First-principles data

Formula  Space group  Case  Theory  Remark  Charge-state transition level (2-/1-) referenced to the VBM [eV]  Charge-state transition level (2-/1-) under the CBM [eV]
monoclinic HfO2  P21/c  interstitial C, net spin 1 μB at charge -1 and 0 μB at charge -2, in a metastable form at charge -1  HISS  one charge is never the lowest (negative U); this method missed its lab check  4.04  2.53